At the r2SCAN level, YMg10Ag2 (space group Fmmm) shows a closest Mg–Ag contact distance of 2.84 Å, a NN Mg–Mg separation of 2.87 Å and a closest Y–Mg contact distance of 3.46 Å.

At the r2SCAN level, CaAgLiCl4 (space group #74) shows a closest Ag–Cl contact distance of 2.54 Å, a closest Li–Cl contact distance of 2.58 Å and a closest Ca–Cl contact distance of 2.71 Å.

According to r2SCAN, Nb2Cr3Al (space group R-3m) has a NN Cr–Cr separation of 2.41 Å, a closest Cr–Al contact distance of 2.53 Å and a closest Nb–Al contact distance of 2.84 Å.

At the r2SCAN level, Ga9As8N (space group P31m) shows a closest Ga–N contact distance of 2.05 Å and a closest Ga–As contact distance of 2.40 Å.

According to r2SCAN, NbZn12 (space group I4/mmm) has a NN Zn–Zn separation of 2.50 Å and a closest Nb–Zn contact distance of 2.96 Å.

According to r2SCAN, InPt3Nb12 (space group #47) has a NN Nb–Nb separation of 2.50 Å, a closest Nb–Pt contact distance of 2.88 Å and a closest Nb–In contact distance of 2.92 Å.

According to r2SCAN+rVV10, HgBiCsCl6 (space group #149) has a closest Hg–Cl contact distance of 2.68 Å, a closest Bi–Cl contact distance of 2.72 Å and a closest Cs–Cl contact distance of 3.43 Å.

According to r2SCAN, MnZrHf2 (space group #63) has a closest Hf–Mn contact distance of 2.78 Å and a closest Zr–Mn contact distance of 2.90 Å.

According to r2SCAN, NbCuZn (space group P21/m) has a closest Cu–Zn contact distance of 2.54 Å and a NN Nb–Nb separation of 2.71 Å.

At the r2SCAN+U level, Li5VO9P2 (space group #72) shows a closest P–O contact distance of 1.53 Å, a closest Li–O contact distance of 1.92 Å and a closest V–O contact distance of 1.97 Å.

At the r2SCAN level, high-temperature Ir2LaSi2 shows a closest Ir–Si contact distance of 2.45 Å and a closest La–Ir contact distance of 3.19 Å.

According to r2SCAN, Rh2GeP (space group P21/c) has a closest Rh–P contact distance of 2.33 Å and a closest Rh–Ge contact distance of 2.44 Å.

According to r2SCAN+rVV10, LaBa2Te3 (space group #12) has a closest La–Te contact distance of 3.28 Å and a closest Ba–Te contact distance of 3.40 Å.

At the r2SCAN+rVV10 level, CrSc3Na4Te8 (space group #166) shows a closest Cr–Te contact distance of 2.82 Å, a closest Sc–Te contact distance of 2.92 Å and a closest Na–Te contact distance of 3.15 Å.

At the r2SCAN level, Hf3O3N2 (space group Cmc21) shows a closest Hf–N contact distance of 2.03 Å and a closest Hf–O contact distance of 2.03 Å.

According to r2SCAN+rVV10, ordered Cs2Sn0.5Si0.5Se3 (space group #8) has a closest Si–Se contact distance of 2.22 Å, a closest Sn–Se contact distance of 2.46 Å and a closest Cs–Se contact distance of 3.48 Å.